First-principles data

crystal; system; theory; remark; d(N_ads–Mo_surf), shortest [angstrom]; d(N–H) in the adsorbate [angstrom]
NH₃ on Br/Mo(321) at an Br precoverage of 6.3 atoms/nm²; simulation cell of 1.11 nm² in the surface plane; rev-vdW-DF2; the layer rearranges into a higher form than its reference, and a lower one may exist; 2.29; 1.03